A tin atom occupying a niobium lattice site (SnNb) in Ca2Nb2O7 (calcium pyroniobate) (Fd-3m, #227) (1 in 8) was studied in r²SCAN+D3(BJ)-ATM (remark: doubtful: it includes the strain energy of another functional's geometry), where its ΔE_sub equals 5.05 eV.
Nb2V3Fe (P63/mmc, #194) was studied in PET-OMat-S (machine-learned potential) (remark: without LO-TO splitting), where its maximum zone-center phonon frequency (no LO-TO splitting) equals 383 cm-1.
Within HLE17, a slab model of the (010) surface of Al2Si2O7 (about 12 Å thick (on the ordered crystal's own axes)) is found to have an ionisation energy of 9.43 eV.
Within r²SCAN+SOC, the Au2InSn(100) surface (Pmmn, #59) (6.4 Å film) (remark: doubtful: it includes the strain energy of another functional's geometry) is found to have a surface energy of 0.80 J/m2.
A neutral N vacancy in ScZr4N (P-1) (36-atom cell) was studied in r²SCAN+SOC, where its density of states within about 0.4 eV of the Fermi energy equals 0.912 states/eV per atom.
Within r2SCAN, a neutral missing sulfur atom (VS) (site 2 of 4) in K2B2S7 (P-1, #2) (44-atom cell, from the pure elements) is found to have a formation energy E_f of 0.94 eV.
the VMn5Ga4(110) surface (P4/mmm, #123) (8.0 Å film) was studied in r2SCAN (remark: doubtful), where its density of states within about 0.2 eV of the Fermi energy equals 0.566 states/eV per atom, its degree of spin polarisation around E_F equals -23.59 % and its largest single-site spin moment (m_max) equals 3.524 μB.
Within HSE06, the (100) surface of CaRh2GeP (I4mm) (4.0 Å film) is found to have a computed energy band gap of 0.00 eV.
Within HSE06, a neutral missing calcium atom (VCa) (site 2 of 2) in Ca2MnSnSe4 (P2/m, #10) (32-atom cell) (remark: doubtful: the moment doesn't fit the electron count, so bands are partly filled on this k-mesh) is found to have a computed maximum gap around the Fermi energy of 1.899 eV, a computed energy gap between occupied and unoccupied states of 0.000 eV, a total spin moment per cell of 19 μB and a largest single-site spin moment (m_max) of 4.557 μB.
AgCu5 (Cmmm) was studied in EAM (force field), where its shear modulus (VRH average) equals 46.58 GPa, its modulus of elasticity (Hill average) equals 126.1 GPa, its Poisson's ratio (Voigt–Reuss–Hill average) equals 0.354, its polycrystalline longitudinal elastic wave velocity v_l equals 4.728 km s⁻¹, its v_t (polycrystal) equals 2.250 km s⁻¹ and its Debye temperature from elastic constants equals 322.1 K.
Within BLYP, Ag2ZnBr4 (P-42m, #111) is found to have an E_form of -0.82 eV per atom.
Within r²SCAN+D3(BJ)-ATM, the (001) face of BaTiO3 (barium metatitanate) (C2/m, #12) (6.0 Å film) is found to have an electron affinity of 1.73 eV. Experimentally, BaTiO3 (P4mm) has an electron affinity of 3.82 eV.
Within MVS, Mo3PtS4Te4 (R3m, #160) is found to have a density of states within about 0.4 eV of the Fermi energy of 0.280 states/eV per atom.
Within HSE06, the Ag2GaBO4(100) surface (I-4, #82) (12.1 Å film) is found to have an electron affinity of 3.88 eV.
PdNi2 (Immm, #71) was studied in MACE-MPA-0 (machine-learned potential), where its bulk modulus equals 182 GPa.
A slab model of the (001) surface of PbF3 (about 9 Å thick, with Cl for the outermost F) was studied in HISS, where its computed smallest valence-to-conduction band gap at the same k-point equals 4.304 eV.